r2SCAN predicts that CaPd3 (#221) has a formation energy from the elements of -0.52 eV/atom.
r2SCAN gives ScZrNiSi2 (#12) a L* (CIELAB colour) of 75, an a* value of -1, a b* value of 5 and a metric chroma C*ab of 6.
r2SCAN gives Sc4SbS2 (#63) a Sc 3d partial density of states at the Fermi level per eV per Sc atom of 0.57, a Sb 5s partial density of states at the Fermi level per eV per Sb atom of 0.002, a Sb 5p partial density of states at the Fermi level per eV per Sb atom of 0.037 and a S 3p partial density of states at the Fermi level per eV per S atom of 0.027.
r2SCAN predicts that Sc3Hf2 (C2/c) has a total spin magnetization with SOC of 0.00 μB per formula unit.
r2SCAN+rVV10 gives Rb3YAc2Te6 (#12) a mean net atomic charge of Rb from Bader analysis of 0.78 e, a mean net atomic charge of Y from Bader analysis of 1.90 e, a mean net atomic charge of Ac from Bader analysis of 1.92 e and a mean net atomic charge of Te from Bader analysis of -1.35 e.
r2SCAN predicts that Sr6RhAu2 (P21/c) has a mean net atomic charge of Sr from Bader analysis of 1.05 e, a mean net atomic charge of Rh from Bader analysis of -2.32 e and a mean net atomic charge of Au from Bader analysis of -1.99 e.
HSE06 predicts that Li2NbF6 (#162) has a largest magnitude of the magnetisation integrated over one Nb-centred atomic sphere of 0.51 μB.
r2SCAN gives YCuAg2 (Cmcm) an electron occupation of the 4d subshell per yttrium atom of 2.2, an occupied Y 4d band center relative to the Fermi level of -2.30 eV, an electron occupation of the 3d subshell per copper atom of 9.8, an occupied Cu 3d band center relative to the Fermi level of -2.98 eV, an electron occupation of the 4d subshell per silver atom of 9.8 and an occupied Ag 4d band center relative to the Fermi level of -5.15 eV.
r2SCAN+rVV10 predicts that Sr3CaN2I2 (Cm) has an energy separation between the two highest valence bands of 0.00 eV.
r2SCAN + SOC predicts that Hg2TeBr3 (#14) has a SOC-induced valence-band spin splitting of 0.00 meV, a valence-band spin-splitting coefficient α of 0.00 eV Å, a CB spin splitting of 0.00 meV and a conduction-band spin-splitting coefficient α of 0.00 eV Å.
r2SCAN+rVV10 gives Rb4Pa3US12 (#229) a mean net atomic charge of Rb from Bader analysis of 0.85 e, a mean net atomic charge of Pa from Bader analysis of 2.34 e, a mean net atomic charge of U from Bader analysis of 2.19 e and a mean net atomic charge of S from Bader analysis of -1.05 e.
r2SCAN+rVV10 gives Na2WS4 (#121) an energy above the ground-state hull of 37 meV atom⁻¹, a cohesive energy Ec of 4.21 eV/atom, a mass per unit volume of 3.33 g cm⁻³ and a formation energy with SOC of -0.925 eV/atom.
r2SCAN predicts that Li3Sc2TiS6 (#12) has a mean combined spin moment of each Ti atom and the polarization it induces of 1 μB.
HSE06 predicts that BaTi6O11 (#36) has a largest magnitude of the magnetisation integrated over one Ti-centred atomic sphere of 0.67 μB.
r2SCAN gives trisodium phosphate (#31) a hole effective mass along the a axis of 11 m_0 and an effective hole mass along the crystallographic c axis of 21 m_0.
r2SCAN+rVV10 gives AuIrF6 (P-1) an electron effective mass me* at 10° to [01−1] of 3.8 m_0, an electron effective mass me* at 14° to [1−1−1] of 4.6 m_0 and an electron mass 7° off the a-axis of 7.7 m_0.
r2SCAN predicts that Sr2Ir2Al3 (C2/m) has a volume of 21.8 Å3/atom.
r2SCAN gives YAgGa3 (#119) a main component Vzz of the EFG tensor at Y of 3.32 ×10²¹ V/m², a ηQ(Y) of 0.00, a main component Vzz of the EFG tensor at Ag of -5.68 ×10²¹ V/m² and a ηQ(Ag) of 0.00.
r2SCAN gives Am (Fm-3m) an absorptive part of the interband relative permittivity at 3 eV of 12 and an absorptive part of the interband relative permittivity at 5 eV of 4.1.
r2SCAN predicts that Sc2Cr3Ge4 (#14) has a Sc 3d partial density of states at the Fermi level per eV per Sc atom of 0.61, a Cr 3d partial density of states at the Fermi level per eV per Cr atom of 0.72, a Ge 4s partial density of states at the Fermi level per eV per Ge atom of 0.017 and a Ge 4p partial density of states at the Fermi level per eV per Ge atom of 0.20.
r2SCAN gives YAu4Sb (#216) a Fermi-level density of states of 0.14 per eV per atom.
r2SCAN predicts that LiLa2IrO6 (#14) has a B/G ratio of 2.07, a speed of longitudinal sound waves of 4.76 km/s, a transverse wave speed cT of 2.58 km/s, a vm of 2.88 km/s, a Debye characteristic temperature of 371 K and a minimum phonon thermal conductivity of 1.0 W/(m K).
r2SCAN+rVV10 predicts that BiPdCl6 (C2/m) has a calculated VBM–CBM gap of 0.17 eV.
r2SCAN gives Ba9Sn3N2 (#164) an absorptive part of the interband relative permittivity at 3 eV of 8.4 and an absorptive part of the interband relative permittivity at 5 eV of 4.2.
r2SCAN+U predicts that CaMg14MnO16 (#123) has an electron band mass of 0.37 m_0.
r2SCAN gives Sc2CrGaC (#123) an electron occupation of the 3d subshell per scandium atom of 1.8, an occupied Sc 3d band center relative to the Fermi level of -2.19 eV, an electron occupation of the 3d subshell per chromium atom of 4.9, an occupied Cr 3d band center relative to the Fermi level of -1.93 eV, an electron occupation of the 4s subshell per gallium atom of 1.3 and an occupied Ga 4s band center relative to the Fermi level of -6.41 eV.
r2SCAN predicts that double perovskite Sr2ScTaO6 (#14) has an energy separation between the two highest valence bands of 0.00 eV.
r2SCAN+U gives BiCoF5 (#15) a mass per unit volume of 5.51 g cm⁻³.
r2SCAN+rVV10 gives C7H3CdNO4 (#14) a main component Vzz of the EFG tensor at Cd of 4.60 ×10²¹ V/m², a ηQ(Cd) of 0.79, a main component Vzz of the EFG tensor at N of -7.35 ×10²¹ V/m², a ηQ(N) of 0.20, a magnitude of the N quadrupole coupling constant of 3.63 MHz and a frequency of the uppermost N NQR line of 2.90 MHz.
r2SCAN gives Nb3V3Sb2 (#155) a mean net atomic charge of Nb from Bader analysis of 0.28 e, a mean net atomic charge of V from Bader analysis of 0.52 e and a mean net atomic charge of Sb from Bader analysis of -1.21 e.
r2SCAN predicts that BaNbRuAs2 (I-4m2) has an electron occupation of the 5p subshell per barium atom of 6.0, an occupied Ba 5p band center relative to the Fermi level of -14.38 eV, an electron occupation of the 4d subshell per niobium atom of 4.3, an occupied Nb 4d band center relative to the Fermi level of -2.88 eV, an electron occupation of the 4d subshell per ruthenium atom of 7.4 and an occupied Ru 4d band center relative to the Fermi level of -2.53 eV.
r2SCAN gives FeAl2B2 (#127) a fractional change in magnetic moment per fractional change in volume of 7.01 and a bulk modulus of 194 GPa.